Simulation summary

According to the RPA on a reaction (on r²SCAN's orbitals), ZnSiP2 [P-4m2] (reaction: release_Zn) has an energy to give off solid Zn by the RPA of 0.96 eV per Zn atom.

According to the RPA on a reaction (on r²SCAN's orbitals), PdPtZn2 [No. 139] (reaction: release_Zn) has an energy to give off solid Zn by the RPA of 1.10 eV per Zn atom.